DFT results

HSE06 gives trigonal PtNi3Cu2Al4 (space group P3m1, no. 156) a calculated band gap of 0.00 eV.
r²SCAN+rVV10 gives the point defect V_Ni^{×} in rhombohedral NiAgAl3 (space group R3m, no. 160) (35-atom cell, from the pure elements) a defect formation energy of 0.92 eV.
PBEsol+DMFT gives the point defect H_O (site 1 of 3) in orthorhombic Mg3V2O8 (space group Cmce, no. 64) (1 in 16) a largest lasting moment of a d shell in the paramagnet of 1.009 μB and a largest instantaneous moment of a d shell of 1.653 μB.
r²SCAN+rVV10 predicts that monoclinic ordered Ti2Ru3BiSb0.5As0.5 (space group Cm, no. 8) (remark: doubtful: it includes the strain energy of another functional's geometry) has an energy of formation of -0.42 eV per atom.
r²SCAN+D4 predicts that a neutral In vacancy (site 3 of 4) in In4N3As (space group P3m1) (32-atom cell, from the pure elements) (remark: doubtful) has a defect formation energy of 0.27 eV.
HSE12s gives the (010) facet of orthorhombic MgNiSi (space group Pnma, no. 62) (9.9 Å film) a density of states within about 0.2 eV of the Fermi level of 0.334 states/eV per atom.
r²SCAN gives the point defect V_La^{×} (site 2 of 2) in hexagonal CaLa3Te4 (space group P63/mmc, no. 194) (64-atom cell) a mean outward shift of the defect site's first shell of neighbours of -0.036 Å and a largest shift of a host atom of 0.094 Å.
HSE06 predicts that the point defect Cu_Ni (next to 8 Ni and 4 Pt) in monoclinic PtNi2 (space group C2/m, no. 12) (1 in 24) has a density of states within about 0.4 eV of the Fermi level of 0.341 states/eV per atom, a spin polarisation near the Fermi level of -38.55 %, a net spin moment of the cell of 27.99 μB and a largest spin moment on one atom of 1.234 μB.
rigid-ion Morse (force field) gives the (10-10) facet of 2H-CuAlO2 (space group P63/mmc, no. 194) (9.9 Å film) a surface energy of 1.16 J/m².
LDA gives the point defect V_Au^{×} (10-fold site) in tetragonal MgAu5As (space group P4/mmm, no. 123) (28-atom cell, from the pure elements) (remark: doubtful: it includes the strain energy of another functional's geometry) a defect formation energy of 0.91 eV.
r²SCAN gives the (001) surface of Sr3SiO (space group Pnma) (7.0 Å film) an ionization potential of 2.01 eV.
revTPSS gives the point defect V_N^{×} in tetragonal ordered Hf0.5Ti0.5N (space group I41/amd, no. 141) (32-atom cell) a density of states within about 0.4 eV of the Fermi level of 0.397 states/eV per atom.
vdW-DF3-opt1 gives the point defect Sb_As in orthorhombic Al3BP3As (space group Pmm2, no. 25) (1 in 4) (remark: doubtful: it includes the strain energy of another functional's geometry) a substitution energy of 1.34 eV.
SOGGA gives the point defect V_Mg^{×} in triclinic Mg2CuAs2O8 (space group P-1, no. 2) (26-atom cell) a net spin moment of the cell of 0.000 μB and a largest spin moment on one atom of 0.000 μB.
r²SCAN+SOC gives the (101) facet of tetragonal Nb5AlSn2 (space group I4/mcm, no. 140) (11.6 Å film) a work function of 4.09 eV.
TPSS predicts that the point defect Ar_i^{×} in monoclinic SrPt3P (space group C2/m, no. 12) (30-atom cell, from the pure elements) (remark: doubtful: it includes the strain energy of another functional's geometry) has a defect formation energy of 5.01 eV.
PBEsol gives Al2Ga3N3As2 (space group C2) a mean electron mass of 0.12 electron masses.
r²SCAN-L predicts that the (100) facet of tetragonal ZrTiCu (space group I4mm, no. 107) (9.2 Å film) has a density of states within about 0.2 eV of the Fermi level of 1.205 states/eV per atom.
PBEsol predicts that a neutral Y vacancy (next to 10 Al, 2 Au, 3 Pd and 2 Y) in Y2PdAuAl4 (space group Amm2) (32-atom cell, from the pure elements) has a defect formation energy of 3.27 eV.
PBEsol gives the (100) surface of YMnPdSi2 (space group I-4m2) (6.0 Å film) a work function of 4.21 eV.
rVV10 gives the point defect In_Sn in monoclinic SnZrBr6 (space group C2/m, no. 12) (1 in 4) a net spin moment of the cell of 0.994 μB and a largest spin moment on one atom of 0.274 μB.
DD-RSH-CAM gives the point defect V_As^{×} (site 2 of 2) in tetragonal YScAs2O8 (space group I-4m2, no. 119) (36-atom cell) (remark: doubtful) a calculated widest gap near the Fermi level of 2.487 eV.
LDA predicts that the (110) facet of monoclinic CsPdBr3 (space group C2/c, no. 15) (6.3 Å film) has a calculated band gap of 0.87 eV.
HSE03 gives the (100) surface of V9W (space group P21/m) (14.0 Å film) a calculated band gap of 0.00 eV.
r²SCAN predicts that HfRuPtSi2 (space group I-4m2) has an energy of formation of -0.83 eV per atom.
HSE06 predicts that the point defect Au_Ag in tetragonal LiAgGa2S4 (space group I-4, no. 82) (1 in 4) has a calculated widest gap near the Fermi level of 2.877 eV and a calculated gap between filled and empty levels of 2.877 eV.
r²SCAN predicts that Bi substituting for Sb in MnSb2O6 (space group P-31m) (25% Bi) has a net spin moment of the cell of 10 μB and a largest spin moment on one atom of 4.444 μB.
vdW-DF-cx gives the (101) facet of tetragonal Zr2Ni2Au (space group P4/mbm, no. 127) (10.4 Å film) (remark: doubtful: it includes the strain energy of another functional's geometry) a surface energy of 2.42 J/m².
r²SCAN predicts that the (11-20) facet of hexagonal Nb2CN (space group P-6m2, no. 187) (4.5 Å film) has a work function of 3.95 eV.
HSE03 gives Bi substituting for Sb in HgSb2 (space group P-3m1) (5.56% Bi) a density of states within about 0.4 eV of the Fermi level of 0.295 states/eV per atom.
r²SCAN+rVV10 gives trigonal Ca3In4Ge2 (space group P31m, no. 157) a density of states within about 0.4 eV of the Fermi level of 0.339 states/eV per atom.
AM05 gives the point defect P_i^{×} in trigonal In2AlPAs2 (space group P-3m1, no. 164) (24-atom cell, from the pure elements) (remark: doubtful: it includes the strain energy of another functional's geometry) a defect formation energy of 0.24 eV.